Calculated properties

When rutile NbO2 (P42/mnm) is calculated with MACE-MPA-0 (machine-learned potential) (remark: without LO-TO splitting), the highest-frequency Γ mode without LO–TO splitting is 534 cm-1.
When Ba2CuZn (R3m) (at 3 GPa) is calculated with r2SCAN (remark: without LO-TO splitting), the highest-frequency Γ mode without LO–TO splitting is 163 cm-1.
We ran HSE06 on Sr$_{3}$Ag$_{2}$Mg$_{2}$P$_{4}$ (P-3m1) (remark: without LO-TO splitting) and found that its highest-frequency Γ mode without LO–TO splitting is 345 cm-1.
When Na$_{2}$CuSbS$_{4}$ (I-42m) is calculated with HSEsol (remark: without LO-TO splitting), the highest-frequency Γ mode without LO–TO splitting is 375 cm-1.
We ran r2SCAN on Pd$_{2}$Ag$_{2}$Al (I4/mmm) (+1.5% shear deformation between [100] and [001]) (remark: without LO-TO splitting) and found that its highest-frequency Γ mode without LO–TO splitting is 333 cm-1.
When TiPd$_{5}$P (P4/mmm) is calculated with PET-OMat-S (machine-learned potential) (remark: without LO-TO splitting), the highest-frequency Γ mode without LO–TO splitting is 312 cm-1.
When CdHg$_{3}$ZnS$_{5}$ (R3m) is calculated with PBEsol (remark: without LO-TO splitting), the highest-frequency Γ mode without LO–TO splitting is 318 cm-1.
We ran PBEsol on In$_{2}$GaAl$_{3}$P$_{6}$ (P3m1) (remark: without LO-TO splitting) and found that its highest-frequency Γ mode without LO–TO splitting is 451 cm-1.
We ran HSE06 on tetragonal CsZn4BiAs2 (P4/mmm, #123) (uniaxial [001] strain of +1%) (remark: without LO-TO splitting) and found that its highest-frequency Γ mode without LO–TO splitting is 217 cm-1.
When NiAs-type AlP (P6$_{3}$/mmc) (at 4 GPa) is calculated with PBEsol (remark: without LO-TO splitting), the highest-frequency Γ mode without LO–TO splitting is 452 cm-1.
When TaIr (P4/mmm) is calculated with LDA (remark: without LO-TO splitting), the highest-frequency Γ mode without LO–TO splitting is 187 cm-1.
We ran PBEsol on YZr$_{4}$O$_{9}$ (P1) (at 7.5 GPa) (remark: without LO-TO splitting) and found that its highest-frequency Γ mode without LO–TO splitting is 683 cm-1.